An O atom (bonded to 2 In, 1 Ga and 1 Zn; 2.65 Å from the defect) at an O vacancy holding two H (charge +2; as one H on metal and a hydroxyl; the missing O was bonded to 1 Ga and 2 Zn; nearest metals Ga at 1.8 Å, Zn at 2.5 Å, Zn at 2.8 Å, In at 3.1 Å and Ga at 3.7 Å) in low-density amorphous InGaZnO4 (4.75 g/cm³) was studied in DFT-r2SCAN (remark: such values missed their lab check; a learned potential made the glass), where its ¹⁷O quadrupole coupling constant (C_Q) equals -2.27 MHz and its electric-field-gradient (EFG) asymmetry η equals 0.64.